{"compound": "SiO2(101) (α-cristobalite, single SiOH: 4.9 nm⁻²)", "system": "Si atom (in H5O3Si2; bonded to H, O and Si, and to O of the surface) of the adsorbed product of the step O-SiH2(SiH3)* + O3 → O-SiH(SiH3)(OOOH)* (earlier: Si3H8 binds at O-H and loses SiH3 as SiH4), surface coverage 0.61 nm⁻²", "method": "r2SCAN+rVV10", "remark": "the product may have lower forms", "d(Si–H) [Å]": 1.48, "d(Si–O) [Å]": 1.68, "Si-Si bond distance [Å]": 2.35, "interatomic distance of the Si-O bond (adsorbate to substrate) [Å]": 1.63, "height relative to the topmost heavy atom of the surface before adsorption [Å]": 1.6}
{"compound": "amorphous In-Zn oxide (In:Zn = 1:2)", "system": "O atom (bonded to 2 In and 2 Zn; 2.94 Å from the defect) at interstitial H (charge -1; as a hydroxyl; nearest metals Zn at 2.5 Å, Zn at 2.5 Å, In at 2.7 Å, In at 2.9 Å and Zn at 3.0 Å)", "method": "LAK on r2SCAN geometries", "remark": "such values missed their lab check; a learned potential made the glass; it may ionize in a larger cell; metals trap two of the electrons, and in HSE06 such forms are almost never as stable as charge +1; includes a lasting rearrangement of the glass", "¹⁷O quadrupole coupling constant (C_Q) [MHz]": -3.12}
{"compound": "reaction of ZrCl2I2 with HI to form ZrClI3 and HCl in the gas phase", "method": "ωB97X-D3(BJ)", "reaction entropy ΔS_r (298 K, 1 bar) [J/(mol K)]": -9.6, "ΔZPE of reaction [kJ/mol]": 2.2}
{"compound": "wurtzite ZnO with 16.7% Na and 16.7% B on the cation sublattice", "system": "fully relaxed, single Zn32Na8B8O48 SQS, single domain", "method": "HSE06", "remark": "the same calculation in r2SCAN+rVV10 missed its lab check", "piezo coefficient d33 [pm/V]": 12.6, "piezo coefficient d31 [pm/V]": -4.2, "piezo coefficient d15 [pm/V]": -8.3, "clamped-film piezoelectric coefficient d33,f along c [pm/V]": 9.21}
{"compound": "amorphous oxide of Ga and Zn in the atomic ratio 2:1", "system": "O atom (bonded to 2 Ga and 1 Zn; 3.43 Å from the defect) at an O vacancy holding two H (charge +2; as one H on metal and a hydroxyl; the missing O was bonded to 2 Ga and 1 Zn; nearest metals Zn at 1.7 Å, Ga at 1.8 Å, Ga at 3.1 Å, Ga at 3.3 Å and Ga at 3.3 Å)", "method": "r2SCAN", "remark": "such values missed their lab check; a learned potential made the glass; includes a lasting rearrangement of the glass", "¹⁷O quadrupole coupling constant (C_Q) [MHz]": 4.89, "electric field gradient asymmetry parameter": 0.76}
{"compound": "adsorbed Cu monomer on compressively strained Ag(111) (1.5%, biaxial)", "method": "RPBE", "remark": "the same calculation in r2SCAN+rVV10 missed its lab check on metal adatoms", "adsorption energy referenced to the isolated gas-phase atom (negative if bound) [eV]": -1.884}
{"compound": "a-In–Ga–Zn–O with cation ratio In:Ga:Zn = 5:1:6", "system": "Zn atom (bonded to 4 O; 3.75 Å from the defect) at an O vacancy (charge +2; the missing O was bonded to 4 Zn; nearest metals Zn at 2.5 Å, Zn at 2.6 Å, Zn at 2.6 Å, Zn at 2.9 Å and Zn at 3.0 Å)", "method": "r2SCAN", "remark": "such values missed their lab check; a learned potential made the glass", "⁶⁷Zn quadrupolar coupling constant C_Q [MHz]": 23.3, "electric field gradient asymmetry parameter": 0.17}
{"compound": "polar orthorhombic (Pca21) Hf0.5Zr0.5O2 with Ba on 6.25% of the cation sites and W on 6.25% of the cation sites", "system": "stress-free, one quasi-random Hf14Zr14Ba2W2O64 cell, uniform polarization reversal with the polar and spacer layers swapping roles", "method": "r2SCAN+rVV10", "remark": "not checked against measurements", "polarisation switching barrier [meV per formula unit]": 20.7, "energy offset of the reversed-polarization state from the starting state, without dopant migration [meV per formula unit]": -10.5, "ferroelectric polarization P_s along c, half of the total reversal 2P_s [μC/cm2]": 48.7}
{"compound": "Cl-saturated (2×1) dimer surface of Si(100), one Cl per dimer atom, after 3.4 nm⁻² of Cl→F exchange", "system": "one impact of a neutral 25 eV Ar atom, normal incidence aimed 1.55 Å from F and 1.89 Å from Si, the first 1.5 Å above the top and the second at the top, slab at 0 K, host's highest atom as depth zero with negative values above it", "method": "r2SCAN molecular dynamics", "remark": "one trajectory, not a mean", "kinetic energy carried by the projectile 482.5 fs into the trajectory [eV]": 1.17}
{"compound": "rhodium (111) surface, bare before adsorption, with 4.0 × 10¹⁴ N atoms/cm² adsorbed", "system": "0.75 nm² surface cell", "method": "r2SCAN+rVV10", "remark": "from a provisional projection; its electronic state is in doubt; r2SCAN+rVV10's magnetism here may be an artefact", "mean N-Rh ICOHP (added N bonded to 3 Rh, in an hcp hollow) [eV]": -5.02, "mean N-Rh bond order ICOBI (added N bonded to 3 Rh, in an hcp hollow)": 0.77}
{"compound": "AlN (aluminum nitride)", "system": "S_N-Li_Al pair, charge +2, spin 3/2, about C3v symmetry, nucleus: N with 4 Al at 1.87 to 1.90 Å, 2.91 Å from the atom with the most spin, mean of 6 alike", "method": "PBEsol on HSE06 geometries", "remark": "the ground state is unsure", "isotropic hyperfine parameter A_iso of ¹⁴N [MHz]": 0.47, "¹⁴N anisotropic hyperfine constant b (A∥ = a + 2b) [MHz]": 0.94, "¹⁴N nuclear quadrupole coupling constant [MHz]": 0.19, "net spin within the atom's Voronoi cell [electrons]": 0.052}
{"compound": "reaction Al(dmap)* → Al* + dmap* on Al-terminated θ-CuAl2(001) precovered with 2.7 dmap per nm²", "system": "1.83 nm² cell, dmap: 1-dimethylamino-2-propoxide", "method": "RPBE//rev-vdW-DF2", "remark": "the surface itself rearranges; the layer rearranges into a higher form than its reference, and a lower one may exist; the search may have missed a lower arrangement of the layer; only an estimate, as no saddle converged", "intrinsic activation energy of the surface step, from the adsorbed reactant [eV]": 1.84}
{"compound": "CdTe (cadmium telluride)", "system": "Ge_Te center", "method": "r2SCAN+rVV10 with HSE06 band edges", "remark": "may be too deep; unreliable, as a larger cell changes the relaxation energy greatly", "reorganization energy for electron capture by the q = +2 defect [eV]": 1.45}
{"compound": "gas-phase ion-pair formation e⁻ + GaMe(NMe2)2 → GaMe(NMe2)⁻ + NMe2⁺ (rearranged) + e⁻", "method": "r2SCAN-D4//ωB97X-D3(BJ)", "remark": "not checked against measurements", "thermochemical reaction threshold ΔE(0 K) [eV]": 7.73}
{"compound": "GaAs (gallium arsenide)", "system": "H_i-O_As pair, charge 0, C3v symmetry, local vibrational mode: the 3rd highest of 4, shared by the defect's O and H, 2-fold degenerate", "method": "r2SCAN", "remark": "the cell may be too small", "harmonic ¹⁶O → ¹⁸O isotope shift for the defect O atom [cm^-1]": -17.5}
{"compound": "(Si2O)≡Si• + H near the interface of Al2O3/SiO2 on Si(001)", "system": "d = 0.6 Å into Si, interface 1: upper Si(001)/SiO2", "method": "r2SCAN", "remark": "one site in one model; shallow levels aren't counted; a lower structure may be missing", "stable charge state throughout the Si band gap [e]": 0.00}
{"compound": "hydroxylated monoclinic HfO2(001), with 7.6 bridging OH per nm²", "system": "band of the bend of OH bonded to two Hf (mixed with the antisymmetric Hf-O stretch of OH bonded to two Hf; the 5th highest in wavenumber of 5 such; one mode per cell) at the reacting site before the step O-H* + HfCl4 → O-HfCl3* + HCl, 1.1 nm² cell", "method": "PBEsol", "remark": "not checked against measurements; less sure, as it couples to atoms that were held; rough, from few k-points", "sum of the two in-plane components of the infrared intensity per cell [km/mol]": 8.8}
{"compound": "V_O with added H near the a-SiO2/a-InGaZnO4 interface (model 2)", "system": "in the amorphous InGaZnO4, 1.2 Å away from interface 1", "method": "HSE06", "remark": "one site in one model; the defect moves or rebonds away from this site; a lower state of another sort isn't counted; an unsure charge correction; a lower structure may be missing; the passivant doesn't stay bonded at the defect; its depth differs with its charge; not checked against measurements", "H binding energy relative to interstitial H 5.0 Å into a-InGaZnO4, positive if bound, E_F at the VBM of a-InGaZnO4 [eV]": -0.04, "H dissociation energy to interstitial H 5.0 Å into a-InGaZnO4, E_F at mid-gap of a-InGaZnO4 [eV]": -0.04, "binding energy (positive if bound) relative to interstitial H 5.0 Å into the amorphous InGaZnO4, Fermi level at the CBM of amorphous InGaZnO4 [eV]": -0.04}
{"compound": "clean NiAl(110)", "system": "ordered monolayer of the sulfonic acid C18H38O3S (R-SO3H → RSO3* + ½ H2, R = octadecyl), 4.33 molecules/nm², 1 per cell", "method": "optB88-vdW on rev-vdW-DF2 geometries", "remark": "not checked against measurements; noisy by about 0.05 eV", "work function of the unfunctionalized surface [eV]": 4.91}
{"compound": "amorphous oxide of In and Zn in the atomic ratio 2:1", "system": "O atom (bonded to 2 In and 2 Zn; 3.02 Å from the defect) at two interstitial H from a split H2 (charge 0; as one H on metal and a hydroxyl; the metals nearest to either H are Zn at 1.6 Å, Zn at 2.4 Å, In at 2.5 Å, Zn at 2.6 Å and In at 2.7 Å)", "method": "HSE06 on r2SCAN geometries", "remark": "such values missed their lab check; a learned potential made the glass", "¹⁷O quadrupole coupling constant (C_Q) [MHz]": -2.13}
{"compound": "insertion Sn(CH3)4(g) + SiCl2(g) → Sn(SiCl2CH3)(CH3)3(g)", "method": "PW6B95-D3(BJ)//ωB97X-D3(BJ)", "remark": "the same calculation in ωB97M-V missed its lab check on activation energies", "enthalpy of activation at 298 K (singlet pathway, from separated reactants) [kJ/mol]": 39.5}
{"compound": "zinc-blende InSb", "space_group": "F-43m", "system": "Ag on In's site, with the pure elements as reservoirs", "method": "r2SCAN+rVV10 with HSE06 band edges", "remark": "an unsure finite-size correction; not checked against measurements", "defect formation energy at mid-gap [eV]": 1.90, "ground-state defect charge for E_F − E_V = E_g/2 [e]": -1}
{"compound": "oxygen vacancy near the interface of germanium (001) with HfO2", "system": "interface 1: HfO2/top Ge(001) face, depth into amorphous HfO2: 5.7 Å, site coordination: 3 Hf", "method": "r2SCAN", "remark": "one site in one model; shallow levels aren't counted; a lower structure may be missing", "stable charge state throughout the Ge band gap [e]": 2}
{"compound": "hexagonal TaSi2 (tantalum disilicide)", "space_group": "P6_222", "system": "self-supporting film (orientation (10-11), thickness 1.13 nm), 29 atomic layers, symmetric Si termination, as-cut d_12 = 0.67 Å to the subsurface Si layer, T = 300 K, I ∥ [11-2-3]", "method": "PBEsol + non-self-consistent spin-orbit coupling on rescaled r2SCAN geometries", "remark": "not checked against measurements", "G_ball/W [G₀/nm]": 3.81, "area-normalized ballistic conductance [×10¹⁵ S/m²]": 0.262, "ballistic conductance per area normalized to the bulk value": 0.695, "conductivity normalised by its bulk value at the same constant τ": 0.308}